DFT results

Task: estimate the PET-MAD-S 1.6 (machine-learned potential) result for HfVTi2N4 (Pmmm).
Answer: Hill shear modulus 133.3 GPa, E_Hill 340.9 GPa, Poisson's ratio (Hill) 0.279, longitudinal sound speed in the polycrystalline material 7.380 km/s, transverse wave speed c_T in a polycrystalline solid 4.085 km/s and θ_D from elastic constants 630.9 K

Q: What does MACE-MPA-0 (machine-learned potential) give for Sc2TiZn (P4/mmm)?
A: The Hill shear modulus is 39.82 GPa, the E_Hill is 101.5 GPa, the elastic stiffness coefficient c11 is 139.3 GPa, the elastic stiffness coefficient c12 is 23.04 GPa, the elastic stiffness coefficient c13 is 64.82 GPa and the elastic stiffness coefficient c33 is 89.80 GPa.

Q: What does GGA-PBEsol give for SrBi2HfO6 (R3)?
A: The Hill shear modulus is 18.23 GPa, the E_Hill is 51.27 GPa, the elastic stiffness coefficient c11 is 149.0 GPa, the elastic stiffness coefficient c12 is 124.2 GPa and the elastic stiffness coefficient c13 is 56.35 GPa.

Q: What does MACE-MPA-0 (machine-learned potential) give for Ag4SiGeSe6 (Cm)?
A: The Hill shear modulus is 9.68 GPa, the E_Hill is 26.82 GPa, the Poisson's ratio (Hill) is 0.386, the longitudinal sound speed in the polycrystalline material is 3.127 km/s, the transverse wave speed c_T in a polycrystalline solid is 1.350 km/s and the θ_D from elastic constants is 152.8 K.

Task: estimate the MACE-MPA-0 (machine-learned potential) result for ScZr3O (Pm-3m).
Answer: Hill shear modulus 57.51 GPa, E_Hill 146.1 GPa, elastic stiffness coefficient c11 154.0 GPa, elastic stiffness coefficient c12 81.63 GPa, elastic stiffness coefficient c44 78.48 GPa and Poisson's ratio (Hill) 0.270

Task: estimate the MACE-MPA-0 (machine-learned potential) result for CsRbPb2STe2 (Cm) (remark: doubtful: it relaxed to a cell whose proportions differ from the given one's by over 8%).
Answer: Hill shear modulus 4.32 GPa, E_Hill 11.60 GPa, frequency of the highest optical mode at Γ in the computed cell 178.2 cm^-1, mixing enthalpy with respect to C2/m Cs2Pb2STe2 and C2/m Rb2Pb2STe2 2.530 meV/atom, Poisson's ratio (Hill) 0.342 and longitudinal sound speed in the polycrystalline material 1.928 km/s

Q: What does GGA-PBEsol give for NaKTe (F-43m)?
A: The Hill shear modulus is 6.48 GPa, the E_Hill is 17.22 GPa, the elastic stiffness coefficient c11 is 28.33 GPa, the elastic stiffness coefficient c12 is 10.97 GPa and the elastic stiffness coefficient c44 is 5.32 GPa.

Q: What does GGA-PBEsol give for CuInGa4Se8 (P-42m)?
A: The Hill shear modulus is 23.21 GPa, the E_Hill is 58.92 GPa, the elastic stiffness coefficient c11 is 64.88 GPa, the elastic stiffness coefficient c12 is 41.94 GPa and the elastic stiffness coefficient c13 is 28.55 GPa.

Task: estimate the SevenNet-l3i5 (machine-learned potential) result for Cd4Mg2Se3STe2 (C2).
Answer: Hill shear modulus 13.91 GPa, E_Hill 37.47 GPa, Poisson's ratio (Hill) 0.346, longitudinal sound speed in the polycrystalline material 3.566 km/s, transverse wave speed c_T in a polycrystalline solid 1.729 km/s and θ_D from elastic constants 185.4 K

Task: estimate the PET-OMat-S (machine-learned potential) result for ZnTaN2 (P4/mmm).
Answer: Hill shear modulus 132.3 GPa, E_Hill 341.8 GPa, elastic stiffness coefficient c11 465.1 GPa, elastic stiffness coefficient c12 166.2 GPa, elastic stiffness coefficient c13 175.9 GPa and elastic stiffness coefficient c33 492.9 GPa

Task: estimate the MACE-MPA-0 (machine-learned potential) result for BaSrPd2As2 (P-3m1).
Answer: Hill shear modulus 27.44 GPa, E_Hill 71.74 GPa, elastic stiffness coefficient c11 120.5 GPa, elastic stiffness coefficient c12 67.19 GPa, elastic stiffness coefficient c13 33.69 GPa and elastic stiffness coefficient c33 77.19 GPa

Q: What does PET-MAD-S 1.6 (machine-learned potential) give for AlGa3P2Sb2 (Pm)?
A: The Hill shear modulus is 38.79 GPa, the E_Hill is 96.40 GPa, the frequency of the highest optical mode at Γ in the computed cell is 420.5 cm^-1, the mixing enthalpy with respect to Pmc21 Al2PSb and Pmc21 Ga2PSb is 2.791 meV/atom, the Poisson's ratio (Hill) is 0.242 and the H_V (empirical estimate) is 5.858 GPa.